{"formula": "ruthenium monosilicide", "sg": "Pm3̄m", "case": "relaxed [111] tensile loading at a fixed hydrostatic pressure of 8 GPa, with the pressurized crystal as the stress and strain reference", "xc": "DFT (r2SCAN)", "remark": "past the first instability in r2SCAN", "transverse strain ε_⊥ orthogonal to [11̄0] and the load under an applied tensile strain of 10% [%]": -2.9, "transverse strain ε_⊥ orthogonal to [11̄0] and the load under an applied tensile strain of 12.5% [%]": -3.5, "transverse strain ε_⊥ orthogonal to [11̄0] and the load under an applied tensile strain of 15% [%]": -4.0, "transverse strain ε_⊥ orthogonal to [11̄0] and the load under an applied tensile strain of 17.5% [%]": -4.6, "transverse strain ε_⊥ orthogonal to [11̄0] and the load under an applied tensile strain of 20% [%]": -5.2, "transverse strain ε_⊥ orthogonal to [11̄0] and the load under an applied tensile strain of 22.5% [%]": -5.8}
{"formula": "ZrN", "sg": "Fm-3m", "case": "under a constant hydrostatic tension of 2 GPa, in tension along [100], other stresses relaxed, stress and strain counted from the hydrostatic state", "xc": "DFT (r2SCAN)", "remark": "past the first instability in r2SCAN", "lateral strain in the [010] direction at 10% elongation [%]": -1.4, "lateral strain in the [010] direction at 12.5% elongation [%]": -1.8, "lateral strain in the [010] direction at 15% elongation [%]": -2.1}
{"formula": "Mo3Al", "sg": "Pm-3n", "case": "Cr3Si-type structure, in tension along [100], other stresses relaxed", "xc": "DFT (r2SCAN)", "remark": "past the first instability in r2SCAN", "lateral strain in the [010] direction at 35% elongation [%]": -4.9}
{"formula": "InAs", "sg": "F-43m", "case": "in compression along [111], other stresses relaxed", "xc": "DFT (r2SCAN)", "transverse strain perpendicular to the loading direction and to [11̄0] at 0.8% compressive strain [%]": 0.2, "transverse strain perpendicular to the loading direction and to [11̄0] at 2% compressive strain [%]": 0.5, "transverse strain perpendicular to the loading direction and to [11̄0] at 4% compressive strain [%]": 1.0, "transverse strain perpendicular to the loading direction and to [11̄0] at 6% compressive strain [%]": 1.5, "transverse strain perpendicular to the loading direction and to [11̄0] at 8% compressive strain [%]": 2.1, "transverse strain perpendicular to the loading direction and to [11̄0] at 10% compressive strain [%]": 2.7}
{"formula": "InP", "sg": "F-43m", "case": "ordered alloy with As on 1 of 8 P sites, neutral In8P7As cell of symmetry F-43m, in tension along [111], other stresses relaxed", "xc": "DFT (r2SCAN)", "transverse strain ε_⊥ orthogonal to [11̄0] and the load under an applied tensile strain of 1% [%]": -0.2, "transverse strain ε_⊥ orthogonal to [11̄0] and the load under an applied tensile strain of 2.5% [%]": -0.5, "transverse strain ε_⊥ orthogonal to [11̄0] and the load under an applied tensile strain of 5% [%]": -1.0, "transverse strain ε_⊥ orthogonal to [11̄0] and the load under an applied tensile strain of 7.5% [%]": -1.4, "transverse strain ε_⊥ orthogonal to [11̄0] and the load under an applied tensile strain of 10% [%]": -1.7, "transverse strain ε_⊥ orthogonal to [11̄0] and the load under an applied tensile strain of 12.5% [%]": -1.9}
{"formula": "cadmium telluride", "sg": "F4̄3m", "case": "under [110] uniaxial compressive stress", "xc": "DFT (r2SCAN)", "transverse strain perpendicular to the loading direction and to [001] at 0.8% compressive strain [%]": 0.0, "transverse strain perpendicular to the loading direction and to [001] at 2% compressive strain [%]": 0.0, "transverse strain perpendicular to the loading direction and to [001] at 4% compressive strain [%]": 0.0, "transverse strain perpendicular to the loading direction and to [001] at 6% compressive strain [%]": 0.1, "transverse strain perpendicular to the loading direction and to [001] at 8% compressive strain [%]": 0.2, "transverse strain perpendicular to the loading direction and to [001] at 10% compressive strain [%]": 0.3}
{"formula": "zinc telluride", "sg": "F4̄3m", "case": "under uniaxial tension along [100], all other stress components relaxed", "xc": "DFT (r2SCAN)", "remark": "past the first instability in r2SCAN", "transverse strain ε_⊥ orthogonal to [010] and the load under an applied tensile strain of 30% [%]": -6.2, "transverse strain ε_⊥ orthogonal to [010] and the load under an applied tensile strain of 32.5% [%]": -6.4, "transverse strain ε_⊥ orthogonal to [010] and the load under an applied tensile strain of 35% [%]": -6.6, "transverse strain ε_⊥ orthogonal to [010] and the load under an applied tensile strain of 37.5% [%]": -6.8, "transverse strain ε_⊥ orthogonal to [010] and the load under an applied tensile strain of 40% [%]": -7.0, "transverse strain ε_⊥ orthogonal to [010] and the load under an applied tensile strain of 42.5% [%]": -7.6}
{"formula": "niobium metal", "sg": "Im3̄m", "case": "under uniaxial tension along [100], all other stress components relaxed", "xc": "DFT (r2SCAN)", "remark": "past the first instability in r2SCAN", "lateral strain in the [010] direction at 5% elongation [%]": -1.6}
{"formula": "tantalum trialuminide", "sg": "I4/mmm", "case": "D0₂₂ structure, compressive loading in the [001] direction, remaining stresses relaxed", "xc": "DFT (r2SCAN)", "ε_trans along [100] at ε_axial = −12% [%]": 3.5, "ε_trans along [100] at ε_axial = −14% [%]": 4.7, "ε_trans along [100] at ε_axial = −15% [%]": 5.4, "ε_trans along [100] at ε_axial = −16% [%]": 6.2}
{"formula": "AlAs", "sg": "F-43m", "case": "in tension along [211], other stresses relaxed", "xc": "DFT (r2SCAN)", "lateral strain in the [011̄] direction at 15% elongation [%]": -2.8, "lateral strain in the [011̄] direction at 17.5% elongation [%]": -2.9, "lateral strain in the [011̄] direction at 20% elongation [%]": -3.0, "lateral strain in the [011̄] direction at 22.5% elongation [%]": -2.9}
{"formula": "titania", "sg": "I4₁/amd", "case": "anatase, pulled along [001] with all other stresses relaxed to zero", "xc": "DFT (r2SCAN)", "remark": "past the first instability in r2SCAN", "transverse strain ε_⊥ orthogonal to [100] and the load under an applied tensile strain of 17.5% [%]": -5.1, "transverse strain ε_⊥ orthogonal to [100] and the load under an applied tensile strain of 20% [%]": -5.7, "transverse strain ε_⊥ orthogonal to [100] and the load under an applied tensile strain of 22.5% [%]": -6.3, "transverse strain ε_⊥ orthogonal to [100] and the load under an applied tensile strain of 25% [%]": -6.9}
{"formula": "ruthenium metal", "sg": "Fm3̄m", "case": "relaxed [111] tensile loading at a fixed hydrostatic pressure of 4 GPa, with the pressurized crystal as the stress and strain reference", "xc": "DFT (r2SCAN)", "transverse strain ε_⊥ orthogonal to [11̄0] and the load under an applied tensile strain of 1% [%]": -0.2, "transverse strain ε_⊥ orthogonal to [11̄0] and the load under an applied tensile strain of 2.5% [%]": -0.4}
{"formula": "cobalt aluminide", "sg": "Pm3̄m", "case": "under [100] uniaxial compressive stress", "xc": "DFT (r2SCAN)", "remark": "run without spin, though a magnetic state lies lower at the highest stress; past the first instability in r2SCAN", "ε_trans along [010] at ε_axial = −8% [%]": 2.2, "ε_trans along [010] at ε_axial = −10% [%]": 2.9, "ε_trans along [010] at ε_axial = −12% [%]": 3.5, "ε_trans along [010] at ε_axial = −14% [%]": 4.2, "ε_trans along [010] at ε_axial = −16% [%]": 5.0, "ε_trans along [010] at ε_axial = −18% [%]": 5.8}
{"formula": "molybdenum", "sg": "Im3̄m", "case": "ordered alloy with Y substituting for 1 of 16 Mo atoms, Mo₁₅Y (Pm-3m), neutral cell, [100] uniaxial tension with lateral and shear stresses relaxed", "xc": "DFT (r2SCAN)", "lateral strain in the [010] direction at 15% elongation [%]": -4.1, "lateral strain in the [010] direction at 17.5% elongation [%]": -4.9}
{"formula": "germanium", "sg": "Fd3̄m", "case": "ordered alloy with Be substituting for 1 of 16 Ge atoms, neutral Ge₁₅Be supercell, space group R3m, uniaxial tension along [111], all other stress components relaxed", "xc": "DFT (r2SCAN)", "lateral strain in the [11̄0] direction at 1% elongation [%]": -0.1, "lateral strain in the [11̄0] direction at 2.5% elongation [%]": -0.4, "lateral strain in the [11̄0] direction at 5% elongation [%]": -1.0, "lateral strain in the [11̄0] direction at 7.5% elongation [%]": -1.5, "lateral strain in the [11̄0] direction at 10% elongation [%]": -1.8, "lateral strain in the [11̄0] direction at 12.5% elongation [%]": -2.0}
{"formula": "ZnO", "sg": "P63mc", "case": "wurtzite structure, under a constant hydrostatic tension of 2 GPa, in tension along [2-1-10], other stresses relaxed, stress and strain counted from the hydrostatic state", "xc": "DFT (r2SCAN)", "transverse strain ε_⊥ orthogonal to [0001] and the load under an applied tensile strain of 1% [%]": -0.5, "transverse strain ε_⊥ orthogonal to [0001] and the load under an applied tensile strain of 2.5% [%]": -1.2, "transverse strain ε_⊥ orthogonal to [0001] and the load under an applied tensile strain of 5% [%]": -2.4, "transverse strain ε_⊥ orthogonal to [0001] and the load under an applied tensile strain of 7.5% [%]": -3.5, "transverse strain ε_⊥ orthogonal to [0001] and the load under an applied tensile strain of 10% [%]": -4.8, "transverse strain ε_⊥ orthogonal to [0001] and the load under an applied tensile strain of 12.5% [%]": -6.2}
{"formula": "zinc(II) selenide", "sg": "F4̄3m", "case": "under uniaxial tension along [110], all other stress components relaxed", "xc": "DFT (r2SCAN)", "lateral strain in the [001] direction at 30% elongation [%]": -21.4, "lateral strain in the [001] direction at 32.5% elongation [%]": -23.1, "lateral strain in the [001] direction at 35% elongation [%]": -24.7}
{"formula": "gallium(III) nitride", "sg": "P6₃mc", "case": "ordered alloy with B substituting for 1 of 8 Ga atoms, hexagonal wurtzite, P3m1-symmetric Ga₇BN₈ cell with no net charge, stretched along [0001], free of lateral and shear stress", "xc": "DFT (r2SCAN)", "transverse strain ε_⊥ orthogonal to [21̄1̄0] and the load under an applied tensile strain of 8.4% [%]": -1.2, "transverse strain ε_⊥ orthogonal to [21̄1̄0] and the load under an applied tensile strain of 8.8% [%]": -1.2, "transverse strain ε_⊥ orthogonal to [21̄1̄0] and the load under an applied tensile strain of 10% [%]": -1.3}
{"formula": "gallium antimonide", "sg": "F4̄3m", "case": "under uniaxial tension along [211], all other stress components relaxed", "xc": "DFT (r2SCAN)", "lateral strain in the [011̄] direction at 1% elongation [%]": -0.3, "lateral strain in the [011̄] direction at 2.5% elongation [%]": -0.7, "lateral strain in the [011̄] direction at 5% elongation [%]": -1.2, "lateral strain in the [011̄] direction at 7.5% elongation [%]": -1.6, "lateral strain in the [011̄] direction at 10% elongation [%]": -1.9, "lateral strain in the [011̄] direction at 12.5% elongation [%]": -2.2}
{"formula": "tungsten", "sg": "Im3̄m", "case": "ordered alloy with Ir substituting for 1 of 16 W atoms, W₁₅Ir (Pm-3m), neutral cell, [100] uniaxial tension with lateral and shear stresses relaxed", "xc": "DFT (r2SCAN)", "lateral strain in the [010] direction at 1% elongation [%]": -0.3, "lateral strain in the [010] direction at 2.5% elongation [%]": -0.7, "lateral strain in the [010] direction at 5% elongation [%]": -1.4, "lateral strain in the [010] direction at 7.5% elongation [%]": -2.2, "lateral strain in the [010] direction at 10% elongation [%]": -3.0, "lateral strain in the [010] direction at 12.5% elongation [%]": -3.9}
{"formula": "copper", "sg": "Fm3̄m", "case": "ordered alloy with Pd substituting for 1 of 16 Cu atoms, neutral Im-3m Cu₁₅Pd cell, [110] uniaxial tensile loading, all other stresses relaxed to zero", "xc": "DFT (r2SCAN)", "transverse strain ε_⊥ orthogonal to [001] and the load under an applied tensile strain of 1% [%]": 0.1, "transverse strain ε_⊥ orthogonal to [001] and the load under an applied tensile strain of 2.5% [%]": 0.3, "transverse strain ε_⊥ orthogonal to [001] and the load under an applied tensile strain of 5% [%]": 0.8, "transverse strain ε_⊥ orthogonal to [001] and the load under an applied tensile strain of 6.2% [%]": 1.1, "transverse strain ε_⊥ orthogonal to [001] and the load under an applied tensile strain of 7.5% [%]": 1.4, "transverse strain ε_⊥ orthogonal to [001] and the load under an applied tensile strain of 8.8% [%]": 1.8}
{"formula": "aluminium phosphide", "sg": "F4̄3m", "case": "under uniaxial tension along [100], all other stress components relaxed", "xc": "DFT (r2SCAN)", "lateral strain in the [010] direction at 1% elongation [%]": -0.3, "lateral strain in the [010] direction at 2.5% elongation [%]": -0.8, "lateral strain in the [010] direction at 5% elongation [%]": -1.5, "lateral strain in the [010] direction at 7.5% elongation [%]": -2.2, "lateral strain in the [010] direction at 10% elongation [%]": -2.8, "lateral strain in the [010] direction at 12.5% elongation [%]": -3.3}
{"formula": "niobium trialuminide", "sg": "I4/mmm", "case": "D0₂₂-type, tensile strain along [001] with all other stress components relaxed", "xc": "DFT (r2SCAN)", "transverse strain ε_⊥ orthogonal to [100] and the load under an applied tensile strain of 15% [%]": -1.1}
{"formula": "iridium dioxide", "sg": "P4₂/mnm", "case": "rutile type, tensile loading in the [110] direction, transverse and shear stresses relaxed", "xc": "DFT (r2SCAN)", "remark": "past the first instability in r2SCAN", "lateral strain in the [001] direction at 15% elongation [%]": -3.4, "lateral strain in the [001] direction at 16.3% elongation [%]": -3.5, "lateral strain in the [001] direction at 17.5% elongation [%]": -3.6, "lateral strain in the [001] direction at 18.8% elongation [%]": -3.7, "lateral strain in the [001] direction at 20% elongation [%]": -3.6}